{"compound": "fluorosilicate glass (SiOF) with 7% F (modelled as Si36F8O68)", "system": "reaction Si-F + NH3 → Si-NH2 + HF of one molecule with one Si-F bond, at one 1.58 Å bond picked for a low transition state, with the attacked Si bonded to F at 1.58, O at 1.60, O at 1.61 and O at 1.62 Å, and the leaving F to Si at 1.58 Å, the 2nd of 2 such", "method": "PBE0-D3(BJ) on r2SCAN+rVV10 geometries", "remark": "not checked against measurements; the glass is a bond-switching model", "encounter complex energy relative to the infinitely separated molecule and glass [eV]": -0.46}
{"compound": "amorphous SiBCN with 8% H (modelled as Si28B24N54C8H10)", "system": "reaction Si-C + H2 → Si-H + H-C of one molecule with one Si-C bond, at one 1.9 Å bond picked as typical, with the attacked Si bonded to 2 N and 2 C, and the leaving C to 2 B and 2 Si at angles of 95°, 115° and 130° to the bond", "method": "rev-vdW-DF2 on r2SCAN+rVV10 geometries", "remark": "not checked against measurements; the glass is a bond-switching model; this glass's gap and easiest reactions may be those of defects", "encounter complex energy relative to the infinitely separated molecule and glass [eV]": 2.06}